Computed values

We ran r2SCAN+U on CeMn3Cr4O12 [Im-3, no. 204] and found that its net spin moment is 1.15 μB/atom.
When LaLu3O6 [Pmc21] is calculated with DFT (PBE), the density ρ is 8.87 g/cm3, the energy above the convex hull of competing phases is 76 meV atom⁻¹ and the cohesive energy per atom is 6.97 eV/atom.
We ran DFT (r2SCAN) on Co$_3$Fe$_3$O$_6$(BO$_3$)$_2$ [No. 11] and found that its maximum magnetic moment on an individual atom is 3.64 Bohr magnetons and its magnetisation μ$_{0M}$ is 0.00 T.
We ran r2SCANh on ZnO [F-43m] and found that its net spin moment is 0.00 μB/atom. When ZnO (P63mc) is measured, the saturation moment per atom is 0.0045 μB (298 K, defect-induced magnetism, 480 nm thick film, maximum versus thickness; bulk is diamagnetic, SQUID magnetometry).
When double perovskite Cs$_2$AgAsBr$_6$ is calculated with hybrid DFT (HSE06), the calculated electronic band gap is 1.47 eV.
When CsFeTiO$_4$ [No. 33] is calculated with r2SCAN+U, the ΔE$_f$ is -2.45 eV/atom.
When Ba$_2$MnI$_2$F$_4$ [No. 139] is calculated with r2SCAN+rVV10, the volume per atom is 25.3 Å³ per atom.
When ReF$_6$ [No. 87] is calculated with DFT (r2SCAN), the ΔE$_f$ is -2.33 eV/atom.
When BaRuP [No. 198] is calculated with r2SCAN+rVV10, the net spin moment is 0.00 μB/atom.
When LaRh$_5$ [No. 191] is calculated with DFT (r2SCAN), the density ρ is 10.48 g/cm3, the energy above the convex hull of competing phases is 34 meV atom⁻¹, the cohesive energy per atom is 5.52 eV/atom and the total density of states (TDOS) at E$_F$ is 1.15 per eV per atom.
We ran r2SCAN+rVV10 on CsYb2I4Cl [I4/mcm] and found that its net spin moment is 0.00 μB/atom.
When tetragonal Mn$_2$B (double counting: fixed, kelvin: 600) is calculated with PBEsol+DMFT at 600 K with a fixed double counting, the share of the density of states projected onto magnetic ions at the poorer gap edge in dynamical mean-field theory (0 if there is no gap or a wide band sets it) is 0.0 %.
We ran hybrid DFT (HSE06) on Cs2BaSnF6 [R3, no. 146] and found that its calculated electronic band gap is 5.40 eV.
We ran r2SCAN+rVV10 on I-phase Cu$_2$MoS$_4$ and found that its density ρ is 4.02 g/cm3, its energy above the convex hull of competing phases is 68 meV atom⁻¹ and its cohesive energy per atom is 4.32 eV/atom.
When BaPdF$_4$ [No. 140] is calculated with DFT (PBE), the calculated electronic band gap is 1.38 eV.
When Sc$_2$TeI$_2$ [No. 166] is calculated with r2SCAN+rVV10, the density ρ is 5.16 g/cm3, the cohesive energy per atom is 4.09 eV/atom and the total density of states (TDOS) at E$_F$ is 0.52 per eV per atom.
We ran hybrid DFT (HSE06) on Cs$_2$CuPdBr$_5$ [No. 123] and found that its calculated smallest valence-to-conduction band separation at the same k-point is 1.52 eV.
We ran hybrid DFT (HSE06) on LiScTiO4 [Pmc21] and found that its calculated smallest valence-to-conduction band separation at the same k-point is 4.62 eV.
When K$_4$SrU$_3$O$_{12}$ [No. 229] is calculated with DFT (r2SCAN), the bulk modulus is 104 GPa.
When Mo2NiB2H [P4/mbm] is calculated with DFT (r2SCAN), the net spin moment is 0.00 μB/atom.
We ran optB86b-vdW on RbAlI4 [P42/nmc] and found that its ΔE$_f$ is -0.96 eV/atom.
When NaAl(SO4)2 [C2/m] is calculated with DFT (r2SCAN), the net spin moment is 0.00 μB/atom.
When Co$_2$Sc$_3$F$_{15}$ [No. 6] is calculated with r2SCAN+U, the maximum magnetic moment on an individual atom is 3.15 Bohr magnetons and the E(lowest non-FM order) − E(FM) is -96 meV per magnetic atom.
When PtBS$_3$ [No. 148] is calculated with DFT (r2SCAN), the net spin moment is 0.00 μB/atom.
When NaCa$_2$N$_6$ [No. 71] is calculated with DFT (r2SCAN), the density ρ is 2.68 g/cm3, the energy above the convex hull of competing phases is 24 meV atom⁻¹, the cohesive energy per atom is 4.22 eV/atom and the total density of states (TDOS) at E$_F$ is 0.34 per eV per atom.
When LiSrAlF$_6$ (LiSAF) is calculated with the RPA on formation and cohesion (on PBEsol's orbitals), the formation energy E$_f$ at the RPA level is -3.78 eV/atom and the atomisation energy per atom within the random phase approximation (RPA) is 4.86 eV/atom.
We ran DFT (r2SCAN) on KAgF$_4$ [No. 140] and found that its density ρ is 3.76 g/cm3 and its cohesive energy per atom is 3.13 eV/atom. Measurements on KAgF4 (I4/mcm) find a density of 3.81 g/cm³ (KBrF4 type, powder, X-ray density).
We ran DFT (r2SCAN) on Ruddlesden–Popper Sr$_3$Zr$_2$O$_7$ [No. 36] and found that its density ρ is 5.21 g/cm3, its energy above the convex hull of competing phases is 7 meV atom⁻¹ and its cohesive energy per atom is 6.54 eV/atom.
We ran HSEsol on Cs$_2$TiO$_3$ [No. 63] and found that its volume per atom is 22.6 Å³ per atom.
We ran r2SCAN+rVV10 on CsRuO3 [P63/mmc, no. 194] and found that its density ρ is 5.37 g/cm3, its energy above the convex hull of competing phases is 6 meV atom⁻¹ and its cohesive energy per atom is 4.64 eV/atom.
We ran DFT (r2SCAN) on Ba$_2$Pd$_2$Sn [No. 43] and found that its density ρ is 7.06 g/cm3, its energy above the convex hull of competing phases is -26 meV atom⁻¹, its cohesive energy per atom is 3.87 eV/atom and its total density of states (TDOS) at E$_F$ is 0.07 per eV per atom.
We ran DFT (r2SCAN) on BaRh$_2$SnGe [No. 129] and found that its ΔE$_f$ is -0.66 eV/atom.